{"formula": "monoclinic HgAl₂Se₂Te₂", "sg": "#5", "xc": "r²SCAN+rVV10", "average volume per atom [Å^3/atom]": 29}
{"formula": "Sc2SiGeSe6", "sg": "R3", "case": "-3% biaxial strain in the (0001) plane", "xc": "HSE06+D3(BJ)", "average volume per atom [Å^3/atom]": 22}